At the DD-PBE0 on r2SCAN geometries level, La_i in amorphous Ta$_{2}$O$_{5}$ (E$_{F}$ at midgap) (remark: not checked against measurements; a learned potential made the glass) shows a preferred charge state of 3 e.
At the B2GP-PLYP-D3(BJ)//ωB97X-D3(BJ) level, the BI$_{2}$ + Br⁺ + 2e⁻ channel in the electron ionization of gas-phase BBrI$_{2}$ (remark: not checked against measurements) shows a thermochemical onset at 0 K of 15.81 eV.